Computed values

- Mo(CO)₆ adsorbed on fluorinated monoclinic HfO₂(001) with 7.6 bridging F per nm², molecular adsorbate, areal density 0.95 nm⁻²: r²SCAN+rVV10 (remark: one of several forms of this termination; the surface is metastable, as it has a lower form) closest bonding distance of adsorbate O to surface Hf 2.50 angstrom, largest Δd(Mo-C) on adsorption -0.026 angstrom, largest Δd(C-O) on adsorption 0.011 angstrom